{"compound": "MnY2Ge2", "space_group": "C2/m", "method": "DFT-r2SCAN", "volume [Å³ per atom]": 21.1}
{"compound": "Sn3AlNi12", "space_group": "P4/mmm", "method": "DFT-r2SCAN", "volume [Å³ per atom]": 12.2}